## InGa3Se4, 2D sheet
r²SCAN+rVV10 results
remark: doubtful
E_vac − E_VBM: 6.18 eV

## Tl2ZnSiTe4 (I-42m), (100) surface, slab thickness = 16.7 Å
LDA results
E_vac − E_VBM: 5.58 eV